Calculations on the etch step (*O)SiCl3 + HCl(g) → *OH + SiCl4(g) (HCl breaking the last Si-O back bond; once the site has reacted with 2 HCl) on α-cristobalite SiO2(101) with 4.9 Cl per nm² (1.63 nm² cell) with r2SCAN+rVV10 (remark: this method missed its lab check on barriers) yield an activation barrier (from the adsorbed state) of 1.47 eV, a transition-state energy (relative to the separated reactants) of 1.26 eV, a reverse barrier (from the adsorbed products) of 1.19 eV and an overall barrier (largest rise from any state to a later one, desorption included) of 1.47 eV.